When the (001) surface of Pd(SeO3)2 (P21/c) (ending in O over Se, from the bulk band edges) is calculated with DFT-HSE06, the ionization potential is 8.0 eV.

When vanadium replacing magnesium in ordered Mg0.5Cd0.5Se (P3m1, no. 156) is calculated with r2SCAN+rVV10 with HSE06 band edges, the number of singly occupied orbitals in the +1 charge state is 2 and the number of singly occupied orbitals in the 0 charge state is 3.

When beryllium replacing aluminum (Be_Al) in Al2Mg2S5 (P-3m1, no. 164) (in the growth that favours it most) is calculated with r2SCAN+rVV10 with HSE06 band edges (remark: further charges may be stable), the charge-state +1 formation energy (E_F at the VB maximum) is 1.06 eV, the charge-state 0 formation energy (E_F at the VB maximum) is 0.54 eV and the charge-state -1 formation energy (E_F at the VB maximum) is 1.29 eV.

We ran DFT-r2SCAN on the (001) AlGe3Y2 surface (Pnma, no. 62) (top layer Y, then Ge) and found that its outward displacement of the outermost Y atoms relative to the slab centre is -0.05 Å.